Task: estimate the revTPSS result for CoIrAl2 (I4/mmm, #139).
Answer: E_f -0.77 eV per atom

Q: What does hybrid DFT (HSE06) give for Li3Sn (Fm-3m, #225) (remark: doubtful: it includes the strain energy of another functional's geometry)?
A: The E_f is -0.40 eV per atom.

Q: What does optB86b-vdW give for NiMoSb2 (P63/mmc, #194) (remark: doubtful: it includes the strain energy of another functional's geometry)?
A: The E_f is 0.00 eV per atom.

Task: estimate the rVV10 result for LaY4 (I4/m, #87) (remark: doubtful: it includes the strain energy of another functional's geometry).
Answer: E_f 0.03 eV per atom

Q: What does DFT (r2SCAN) give for HfTiNb2Si8 (P2)?
A: The E_f is -0.50 eV per atom.

Q: What does DFT-LDA give for V3Zn (Pm-3m, #221) (FM spin arrangement) (remark: doubtful: it includes the strain energy of another functional's geometry)?
A: The E_f is 0.07 eV per atom.

Task: estimate the SCAN+rVV10 result for VMoSi3C5 (P3m1, #156).
Answer: E_f -0.02 eV per atom

Q: What does DFT (PBEsol) give for BaB2PbO6 (R-3, #148)?
A: The E_f is -2.21 eV per atom.

Task: estimate the PET-OMat-S (machine-learned potential) result for TaNb2Mo3 (I4/mmm, #139) (I4/mmm ordering, 56% unlike pairs).
Answer: E_f -0.12 eV per atom

Task: estimate the DFT-LDA result for Ge2Si (P-62m, #189) (remark: doubtful: it includes the strain energy of another functional's geometry).
Answer: E_f 0.36 eV per atom

Task: estimate the mBEEF result for ZrTiN2 (C2, #5) (remark: doubtful: it includes the strain energy of another functional's geometry).
Answer: E_f -1.78 eV per atom

Task: estimate the optB88-vdW result for LuLiSn2 (P4/nmm, #129) (remark: doubtful: it includes the strain energy of another functional's geometry).
Answer: E_f -0.42 eV per atom

Task: estimate the DFT (r2SCAN) result for In5NSb4 (Cmmm, #65).
Answer: E_f 0.24 eV per atom

Q: What does DFT (r2SCAN) give for AgZnNbO4 (C2, #5) (atomic ordering with C2 symmetry)?
A: The E_f is -1.89 eV per atom.

Task: estimate the DFT (r2SCAN) result for tetragonal zircon BiVO4 (I41/amd).
Answer: E_f -2.15 eV per atom

Q: What does DFT (PBEsol) give for Fr2NaLiSe2 (P-4m2)?
A: The E_f is -1.08 eV per atom.

Q: What does DFT (r2SCAN) give for Mg3PtAu2 (P4/mmm, #123)?
A: The E_f is -0.72 eV per atom.

Task: estimate the rSCAN result for LiCa2AlSe4 (I-4).
Answer: E_f -1.61 eV per atom

Q: What does DFT-LDA give for BAl3As2P2 (Pm, #6) (remark: doubtful: it includes the strain energy of another functional's geometry)?
A: The E_f is -0.31 eV per atom.

Task: estimate the DFT (r2SCAN) result for Sr2CuGe (R3m, #160).
Answer: E_f -0.42 eV per atom

Q: What does DFT (PBEsol) give for Ga7P6Sb (R3m, #160)?
A: The E_f is -0.32 eV per atom.

Q: What does MACE-MPA-0 (machine-learned potential) give for Co4Pt5In (P4/mmm, #123)?
A: The E_f is -0.08 eV per atom.

Q: What does hybrid DFT (HSE06) give for Na2BaSiSe4 (I-42m, #121)?
A: The E_f is -1.32 eV per atom.

Task: estimate the WC result for TiPtNiZn (I-4m2, #119).
Answer: E_f -0.65 eV per atom

Task: estimate the PET-OMat-S (machine-learned potential) result for ScBi2Se4 (R-3m, #166) (remark: doubtful: it includes the strain energy of another functional's geometry).
Answer: E_f -0.69 eV per atom

Task: estimate the MACE-MPA-0 (machine-learned potential) result for Cu3AgO4 (Pmmm).
Answer: E_f -0.59 eV per atom

Q: What does optPBE-vdW give for Ni2CuAuSe8 (C2/m, #12) (remark: doubtful: it includes the strain energy of another functional's geometry)?
A: The E_f is -0.14 eV per atom.

Task: estimate the vdW-DF-cx result for Ta2Ni12Si7 (P-3, #147) (remark: doubtful: it includes the strain energy of another functional's geometry).
Answer: E_f -0.52 eV per atom

Task: estimate the TM result for RhCo2Cu2Al5 (C2/m, #12) (remark: doubtful: it includes the strain energy of another functional's geometry).
Answer: E_f -0.38 eV per atom

Task: estimate the SevenNet-l3i5 (machine-learned potential) result for MoVSeTe3 (P3m1) (remark: doubtful: it includes the strain energy of another functional's geometry).
Answer: E_f -0.40 eV per atom

Task: estimate the DFT-LDA result for Ba2CaMgCd2P2As2 (Cm, #8) (remark: doubtful: it includes the strain energy of another functional's geometry).
Answer: E_f -0.92 eV per atom

Task: estimate the SevenNet-l3i5 (machine-learned potential) result for magnesium orthogermanate (Mg2GeO4) (I-42d, #122).
Answer: E_f -2.30 eV per atom